At the r2SCAN+rVV10 level, tetragonal P42/nmc ZrO2 co-doped with Al on 3.12% of cation sites and Cl on 1.56% of anion sites (stress-free, one quasi-random Zr31AlO63Cl cell) shows a density (ρ) of 5.976 g/cc and an effective infrared-active mode frequency of 208 1/cm.
According to PBEsol, randomly placed Cu atoms on Ru sites in Ru [P63/mmc] (6.2 per 100 lattice sites) has a D_calc of 12.5 g/cc and a volume change relative to the perfect crystal with the same number of lattice sites (uncertainty at least 0.5 percentage points) of -0.6 %.
At the r2SCAN+rVV10 level, tetragonal (P42/nmc) ZrO2 with Pr on 18.8% of the cation sites and compensating vacancies on 4.69% of the O sites (stress-free, one quasi-random Zr26Pr6O61 cell) (remark: the tetragonal cell is distorted, and is tetragonal only on average; nearer to cubic than to tetragonal) shows a density (ρ) of 6.204 g/cc and an effective infrared-active mode frequency of 250 1/cm.
At the PBEsol level, randomly placed W atoms on Rh sites in RhAl [Pm-3m] (11.8 per 100 lattice sites, or 24% of the Rh sites) shows a D_calc of 9.06 g/cc and a volume change relative to the perfect crystal with the same number of lattice sites (uncertainty at least 0.5 percentage points) of 4.1 %.
At the PBEsol level, randomly placed Ru atoms on Rh sites in Rh [Fm-3m] (12.0 per 100 lattice sites) shows a D_calc of 12.7 g/cc and a volume change relative to the perfect crystal with the same number of lattice sites (uncertainty at least 0.5 percentage points) of -0.2 %.
According to r2SCAN+rVV10, monoclinic (P21/c) Hf0.5Zr0.5O2 with Y on 6.25% of cation sites and Cl on 3.12% of anion sites (stress-free, one quasi-random Hf15Zr15Y2O62Cl2 cell) has a density (ρ) of 7.789 g/cc and an effective infrared-active mode frequency of 335 1/cm.
According to PBEsol, a random distribution of Ti on the Ir sublattice of cubic Ir [Fm-3m, cubic] (2.9 per 100 lattice sites) has a D_calc of 22.1 g/cc and a volume change relative to the perfect crystal with the same number of lattice sites (uncertainty at least 0.5 percentage points) of 0.1 %.